Computed values

crystal & space group & system & functional & remark & result \\
\hline
trigonal CdGe$_{2}$SiTe$_{5}$ & P3m1 & -0.8% biaxial strain in the (0001) plane & DFT (LDA) & doubtful & strain-induced change in total energy 0.501 meV/atom \\
ordered In$_{0.75}$Ga$_{0.25}$Se & - & freestanding sheet, +1% biaxial strain in its plane & HSE06@PBE & doubtful & CBM depth below vacuum 4.09 eV \\
chalcopyrite MgSiN$_{2}$ & I$\bar{4}$2d & - & PBE+D3 & - & V/N 10.7 Å³ per atom \\
trigonal ordered BiTe$_{0.5}$Se$_{0.5}$ & P3m1 & - & GW (G0W0 from PBE) & doubtful: the step to a band edge, which was taken from another method's bands, may not hold here & calculated energy gap 0.39 eV \\